r2SCAN+U predicts that BaMnAsO<sub>6</sub> in P312 has an rms atomic displacement of barium per Cartesian direction at 0 K of 0.039 angstrom, an rms atomic displacement of manganese per Cartesian direction at 0 K of 0.039 angstrom, an rms atomic displacement of arsenic per Cartesian direction at 0 K of 0.037 angstrom and an rms atomic displacement of oxygen per Cartesian direction at 0 K of 0.058 angstrom.